DFT results

molecularly adsorbed 1,3-cyclopentadiene on Ir(211) by rev-vdW-DF2 => ΔE_ZPE,ads 0.06 eV, net Bader charge of the adsorbate -0.05 e, ΔΦ (after minus before adsorption) at one adsorbate per 1.09 nm² -0.83 eV, highest unscaled harmonic adsorbate frequency ω_max 3098 cm-1
pristine W(110), ordered monolayer of the phosphonic acid C11H25O4P (R-PO(OH)2 → RPO3H* + ½ H2, R = 11-hydroxyundecyl), 3.54 molecules per nm², 1 per cell by optB88-vdW on rev-vdW-DF2 geometries (remark: not checked against measurements) => SAM formation energy per molecule vs the unfunctionalized surface and gas-phase precursor (negative if exothermic) -4.10 eV
isolated system of one neutral titanium atom and one neutral tin atom, lowest electronic state found by scalar-relativistic r2SCAN => energy of the HOMO with the atoms 0.25 Å apart -2.69 eV, energy of the HOMO with the atoms 0.3 Å apart -4.83 eV, energy of the HOMO with the atoms 0.35 Å apart -4.54 eV, energy of the HOMO with the atoms 0.4 Å apart -4.68 eV, energy of the HOMO with the atoms 0.45 Å apart -4.56 eV, energy of the HOMO with the atoms 0.5 Å apart -3.90 eV
Cu adatom on fcc Cu(210), ideal cut by r2SCAN + transition-state theory with r2SCAN vibrations (remark: this method missed its lab check; this ideal face wouldn't be stable in equilibrium) => log10 of the defect diffusivity along [001] in cm²/s at 300 °C -7.9
isolated system of one neutral carbon atom and one neutral sodium atom, lowest electronic state found, classical scattering by the repulsive part of the potential, by centre-of-mass energy by scalar-relativistic ωB97M-V (remark: not checked against measurements) => transport cross-section σtr at E = 100 eV 1.52 Å², transport cross-section σtr at E = 300 eV 0.775 Å², transport cross-section σtr at E = 1000 eV 0.314 Å², transport cross-section σtr at E = 3000 eV 0.106 Å²
magnesium- and zirconium-codoped wurtzite AlN, with 16.7% and 16.7% of cation sites occupied, respectively, (0001) film at -3% biaxial strain, one quasi-random Al32Mg8Zr8N48 cell by r2SCAN+rVV10 => density 3.833 g/cc, effective polar optical phonon frequency in the plane normal to c 617 cm-1, c-axis effective polar phonon wavenumber 532 cm-1
cubic indium(III) antimonide in F-43m, in tension along [100], other stresses relaxed by r²SCAN => volume change at 1% tensile strain 0.3 %, volume change at 2.5% tensile strain 0.8 %, volume change at 5% tensile strain 1.7 %, volume change at 7.5% tensile strain 2.6 %, volume change at 10% tensile strain 3.6 %, volume change at 12.5% tensile strain 4.7 %
reaction Mo((CH3)3CN)2(N(CH3)2)* → Mo((CH3)3CN)2* + N(CH3)2* on Mo/N-terminated β-Mo2N(001) by harmonic transition-state theory on optB88-vdW//rev-vdW-DF2 (remark: the same calculation in rev-vdW-DF2 missed its lab check on barriers; the program warned about an electronic state) => 200 °C forward rate constant, log10(k/s⁻¹) 7.1, 300 °C forward rate constant, log10(k/s⁻¹) 8.3, 400 °C forward rate constant, log10(k/s⁻¹) 9.1, lg(k_rev/s⁻¹) at 300 °C, site-normalised, unit coverages 6.5
amorphous silicon oxyfluoride (SiOF) whose F atomic fraction is 7% (represented by Si36F8O68), one Ne atom, at one cell's bottleneck, in a ring of 8 Si and 8 O atoms, centred 1.78 Å from the nearest atom of the undisturbed glass, closest contact Ne to F 2.37 Å by r2SCAN+rVV10 (remark: not checked against measurements; the glass is a bond-switching model; the top is approximate, as no saddle converged) => activation energy of permeability (peak of the lowest-barrier path across the glass, gas-phase reference) 0.33 eV, diffusion barrier (highest point on the lowest-barrier path through the glass, relative to the lowest-energy site) 0.48 eV, change in the permeation barrier due to zero-point motion 0.02 eV
amorphous InGaZnO4 cooled from the melt at 3 K/ps, O atom (bonded to 1 In, 2 Ga and 1 Zn; 3.58 Å from the defect) at an O vacancy (charge 0; the missing O was bonded to 2 Ga and 1 Zn; nearest metals Zn at 1.4 Å, Ga at 1.6 Å, Ga at 2.6 Å, Ga at 3.2 Å and Zn at 3.5 Å) by r²SCAN (remark: such values missed their lab check; a learned potential made the glass) => ¹⁷O NMR quadrupolar coupling parameter C_Q 3.72 MHz, EFG asymmetry parameter η 0.22
gas-phase reaction SbEt3 + NH3 → SbEt2(NH2) + C2H6 by transition-state theory on PBE0-D3(BJ) (remark: not checked against measurements; the barrier from the reactants' complex may be much higher) => log10 k_eff (s⁻¹) per molecule at 100 Pa co-reactant pressure and 200 °C -18.2, log10 k_eff (s⁻¹) per molecule at 100 Pa co-reactant pressure and 300 °C -14.5, log10 k_eff (s⁻¹) per molecule at 100 Pa co-reactant pressure and 400 °C -11.9
methylated silica glass (SiCOH) with three Si atoms for every two methyl groups (simulation cell Si27C18O45H54), one NO molecule, at one cell's lowest site, centred 2.52 Å from the nearest atom of the undisturbed glass, closest contact N to O 2.68 Å by rev-vdW-DF2 on r2SCAN+rVV10 geometries (remark: not checked against measurements; the glass is a bond-switching model; the search can miss sites where the gas takes an electron or reacts; a structure isn't fully relaxed) => binding energy of the dissolved species in the host (free gas as zero, negative if bound) -0.21 eV
reaction Ti(CH3NCH2)(N(CH3)2)2(Cp)* → Ti(N(CH3)2)2(Cp)* + CH3NCH2* on N/Ti-terminated TiN(100) by rev-vdW-DF2 (remark: this method puts whole depositions too far uphill) => surface reaction energy ΔE, each adsorbate in its own cell -0.25 eV
hydroxylated α-cristobalite SiO2(101) (single silanols, 4.9 OH/nm²), Al atom (in C2H6Al; bonded to 2 C, and to O of the surface) of the adsorbed product of the step O-SiMe3* + Al2Me6 → O-Al2Me5* + SiMe4 (earlier: SiMe3(NMe2) binds at O-H and loses NMe2 as HNMe2), coverage 0.61 per nm² by PBEsol ΔSCF on r2SCAN+rVV10 geometries (remark: not checked against measurements; the product may have lower forms) => core-level Al 2p3/2 binding-energy shift (relative to Al bonded to 4 C in gaseous Al2Me6) -0.09 eV
BF3 adsorbed on Mo(111) by detailed balance with unit sticking on RPBE//rev-vdW-DF2 (remark: the same calculation in rev-vdW-DF2 missed its lab check on binding energies) => log10 k_des (s⁻¹) at 200 °C 11.0, log10 k_des (s⁻¹) at 300 °C 11.9, log10 k_des (s⁻¹) at 400 °C 12.4
amorphous multicomponent oxide with In, Ga and Zn cations in a mole ratio of 3:1:2, O atom (neighbours Ga at 1.85 Å (which has 5 O), Zn at 1.97 Å (4 O), Zn at 2.02 Å (4 O), In at 2.25 Å (4 O); 2.87 Å from the defect) at an O vacancy (charge 0; the missing O was bonded to 2 In and 1 Ga; nearest metals In at 1.5 Å, In at 1.6 Å, Ga at 2.9 Å, Ga at 3.1 Å and In at 3.4 Å) by LAK on r2SCAN geometries (remark: such values missed their lab check; a learned potential made the glass; it may ionize in a larger cell; includes a lasting rearrangement of the glass) => ¹⁷O NMR quadrupolar coupling parameter C_Q 3.02 MHz, EFG asymmetry parameter η 0.70
gaseous NiH(dmap), name: (1-dimethylamino-2-propoxo)hydridonickel by ωB97X-D3(BJ) => distance between the central Ni atom and a coordinating H atom 1.561 Å, Ni–O interatomic distance 1.813 Å, Ni–N interatomic distance 2.082 Å, angle between the Ni–H and Ni–N bonds 106 deg, angle between the Ni–H and Ni–O bonds 153 deg, angle between the Ni–N and Ni–O bonds 87 deg
hexagonal tantalum mononitride in P-6m2, one O atom captured by the N monovacancy, O next to 6 Ta and 8 N, including the vacancy's formation, O taken from H2O with release of H2, removed N referred to the pure element by r²SCAN (remark: not checked against measurements) => solution energy without ZPE correction 1.79 eV, zero-point-corrected energy of solution ΔE_sol 1.57 eV
one adsorbed Mo atom on a (111)-oriented Rh substrate compressed by 3% along both in-plane directions by RPBE (remark: the same calculation in r2SCAN+rVV10 missed its lab check on metal adatoms) => adsorption energy relative to the free atom (negative = bound) -4.106 eV
amorphous In-Zn oxide (In:Zn = 1:1), O atom (bonded to 1 In and 3 Zn; 2.78 Å from the defect) at an O vacancy holding one H (charge -1; as H on metal; the missing O was bonded to 3 In and 1 Zn; nearest metals In at 1.7 Å, In at 2.3 Å, In at 2.5 Å, In at 2.5 Å and Zn at 3.5 Å) by HSE06 on r2SCAN geometries (remark: such values missed their lab check; a learned potential made the glass; it may ionize in a larger cell; metals trap two of the electrons, and in HSE06 such forms are almost never as stable as charge +1) => ¹⁷O NMR quadrupolar coupling parameter C_Q -1.87 MHz
CoAl film grown by thermal ALD from sequential CoH(PF3)4 and Al(C2H5)3 exposures, in that order, on Al/Co-terminated CoAl(110), doses: 10 Pa for 2 s then 100 Pa for 10 s, with 5 s purges by a mean-field microkinetic model on RPBE//rev-vdW-DF2 (worse than guessing on published processes) (remark: this model missed its lab check; growth from the precursor alone may be false; no growth of CoAl, with solid C favoured; that may be false, as this functional puts deposition too far uphill; the co-reactant alone keeps depositing its own metal; not yet steady) => net Al deposition per ALD cycle at 400 °C 0.41 atoms/nm², net Co deposition per ALD cycle at 400 °C 0.00 atoms/nm²
aqueous cleavage of the Sn-O bond of Sn(OH)3-OZn(OH)(H2O)2 (a cluster model of an oxide of In, Ga, Zn or Sn, such as IGZO or ITO) by H3PO4, 3 further explicit waters, etchant at 1 mol/L, a path on which the metal first binds the new group by ωB97M-V/C-PCM//B3LYP-D4 (remark: this method missed its lab check; in ωB97M-V/SMD it lies below a neighboring minimum, so is no barrier from that side; includes the metal's uptake of water; the metal may hold too few waters; forms with a further bridge, which can be much lower, were left out) => relative Gibbs energy of TS2 (hydrogen transfer, 25 °C, separated reactants as zero) -111.1 kJ/mol
rhombohedral molybdenum(IV) sulfide, N_{i} by r2SCAN+rVV10 with HSE06 band edges (remark: a lower state may be missing) => ZPL of the conduction-band-to-defect transition (initial charge state 0) 0.79 eV, Franck–Condon shift for electron capture at charge 0 0.05 eV, FWHM at 300 K of the luminescence from electron capture by a centre of charge 0 0.12 eV
aqueous conversion of [Ba(C4H4O6)(H2O)7] (bicapped square antiprismatic, singlet, ligand bound by 2 alcohol OH and 1 carboxyl O, protonated at coordinated alcohol O ×2) to [Ba(C4H4O6)(H2O)5] (dodecahedral, singlet, ligand bound by 2 alcohol OH and 1 carboxyl O, protonated at coordinated alcohol O ×2), balanced by liquid water; ligand, in any protonation state: L-tartrate by ωB97M-V/SMD//B3LYP-D4 with 12 explicit outer waters and a learned potential's vibrations (remark: not checked against measurements; unsure by about 10 kJ/mol) => standard Gibbs energy difference (products − reactants) at 25 °C 11.0 kJ/mol